GFN1-xTB (tight binding) run on kochkarite (PbBi4Te7), uniaxial [11-20] strain of +2.4%, laterally clamped finished: E_strained − E_unstrained = 5.081 meV per atom, uniaxial stress (tension positive) = 2.035 GPa